Calculations on Si: the Si(001) surface with 1 Al, 2 O and 1 H added, structure 1793cb with PBEsol yield an E − E_start of 0.96 eV.
Calculations on Al2O3: α-Al2O3 with 4 N added and 2 O removed, in charge state −2, structure a47340 with PBEsol yield an E − E_start of -2.43 eV.
With PBEsol, we obtain for Ru: the Ru(0001) surface with 4 Cl added, structure 9f0b18 an E − E_start of 0.00 eV.
With PBEsol, we obtain for AlN: AlN with 3 H added, in charge state +1, structure a70455 an E − E_start of -0.17 eV.
Calculations on HfO2: monoclinic HfO2 with 1 C, 1 F and 3 H added, and 1 O removed, structure 4f225f with PBEsol yield an E − E_start of -3.70 eV.
With PBEsol, we obtain for GaN: GaN with 1 C and 3 F added, in charge state −1, structure aff636 an E − E_start of 0.09 eV.
With r2SCAN, we obtain for SiO2: α-quartz with 1 Al, 1 N and 1 H added, and 2 O and 1 Si removed, in charge state +2, structure 5cc724 an E − E_start of -1.75 eV.
With PBEsol, we obtain for SiC: 4H-SiC with 3 O added and 1 C removed, in charge state +2, structure 026ef9 an E − E_start of -2.40 eV.
With r2SCAN, we obtain for ZrO2: monoclinic ZrO2 with 2 C and 1 Y added, and 1 Zr removed, in charge state −1, structure 8b97b2 an E − E_start of -0.33 eV.
Calculations on WS2: monolayer WS2 with 1 O and 2 H added, and 2 W removed, structure 94adc2 with r2SCAN yield an E − E_start of -2.07 eV.
With PBEsol, we obtain for In2O3: In2O3 with 3 O removed, in charge state +2, structure 2f0869 an E − E_start of -0.07 eV.
Calculations on BN: monolayer hexagonal BN with 1 C, 1 N and 1 H added, structure 777c06 with PBEsol yield an E − E_start of -0.90 eV.
Calculations on TiN: the TiN(001) surface with 1 Cl and 2 O added, and 1 N removed, structure d2a8b9 with PBEsol yield an E − E_start of -6.16 eV.